First-principles data

When WTi$_{2}$TaC$_{4}$ in #160 is calculated with r2SCAN, the density of states within about 0.2 eV of the Fermi energy is 0.321 states/eV per atom.

When Sn$_{2}$Si$_{2}$CGe$_{3}$ in #38 (-3% uniaxial strain along [001]) is calculated with v2-sregTM (remark: doubtful: the k-mesh, or the interpolation on it, may be too coarse), the density of states within about 0.2 eV of the Fermi energy is 0.143 states/eV per atom.

When ZrTa$_{2}$Ru$_{3}$ in #123 is calculated with PBEsol, the density of states within about 0.2 eV of the Fermi energy is 0.846 states/eV per atom, the orientationally averaged unscreened plasma frequency is 4.868 eV, the unscreened plasma energy in the basal plane is 4.801 eV, the Drude plasma energy ħω_p along the c axis is 4.999 eV, the ⟨ρλ⟩ (orientational average) is 9.342 10⁻¹⁶ Ω m² and the bulk resistivity × MFP, basal plane is 10.65 10⁻¹⁶ Ω m².

We ran LDA on Ru2Pt3 in R-3m (+1.6% biaxial strain in the (0001) plane) and found that its density of states within about 0.2 eV of the Fermi energy is 1.133 states/eV per atom.

When TiNi5Sb in P4/mmm is calculated with r2SCAN, the density of states within about 0.2 eV of the Fermi energy is 0.607 states/eV per atom.

When ZnTlF$_{6}$ in #2 is calculated with r²SCAN+D3(BJ)+SOC, the density of states within about 0.2 eV of the Fermi energy is 0.588 states/eV per atom.

We ran r2SCAN on LaYMn2Ru2P4 in C222 and found that its density of states within about 0.2 eV of the Fermi energy is 0.493 states/eV per atom.

When Sc$_{2}$SiTe in #166 (-1% biaxial strain in the (10-10) plane) is calculated with v2-sregTM, the density of states within about 0.2 eV of the Fermi energy is 0.185 states/eV per atom and the Fermi velocity averaged over the Fermi surface is 5.615 10⁵ m/s.

We ran r²SCAN+SOC on Au$_{2}$Ge$_{2}$BiSb in #6 (+1% uniaxial strain along [001], other dimensions held) and found that its density of states within about 0.2 eV of the Fermi energy is 0.437 states/eV per atom.

We ran mBEEF on Sc$_{2}$SnP in #63 (on the lattice of Sc2GaP) and found that its density of states within about 0.2 eV of the Fermi energy is 0.359 states/eV per atom.

When YPt3P in I4mm is calculated with HSE06, the density of states within about 0.2 eV of the Fermi energy is 0.288 states/eV per atom.

We ran r²SCAN+D3(BJ)-ATM on Zr$_{3}$W in #71 and found that its density of states within about 0.2 eV of the Fermi energy is 0.977 states/eV per atom and its Fermi velocity averaged over the Fermi surface is 3.910 10⁵ m/s.

We ran sX-LDA on CaAuSb in #186 (-1.2% uniaxial strain along [1-100]) and found that its density of states within about 0.2 eV of the Fermi energy is 0.043 states/eV per atom.

When LaCoAl4Ge2 in R-3m is calculated with LDA, the density of states within about 0.2 eV of the Fermi energy is 0.382 states/eV per atom.

When γ-molybdenum monocarbide in #187 (+2% biaxial strain in the (0001) plane, other dimensions held) is calculated with LDA, the density of states within about 0.2 eV of the Fermi energy is 0.218 states/eV per atom, the Fermi velocity averaged over the Fermi surface is 5.651 10⁵ m/s, the elastic strain energy is 22.06 meV per atom and the average of the two in-plane principal stresses (tension taken as positive) is 16.79 GPa.

When Ni$_{2}$AuCu in #65 is calculated with LAK, the density of states within about 0.2 eV of the Fermi energy is 0.574 states/eV per atom, the spin polarization near E$_{F}$ is -54.20 % and the largest local magnetic moment (spin contribution) is 0.774 Bohr magnetons.